Simulation summary

TASK gives O_i near the Al2O3/Al0.25Ga0.75N(0001) interface (0.5 Å into the Al0.25Ga0.75N from interface 1, the Ga face, (0001), of Al0.25Ga0.75N against Al2O3, bonded to 1 Al + 3 Ga at charge +2, bonded to 1 Al + 2 Ga at charge -2) (remark: one site in one model; shallow levels aren't counted; includes a wider rearrangement of the stack; the defect moves or rebonds away from this site; its depth differs with its charge) a stable charge with the Fermi level at the VBM of Al0.25Ga0.75N of 2 e and a stable charge with the Fermi level at the CBM of Al0.25Ga0.75N of -2 e.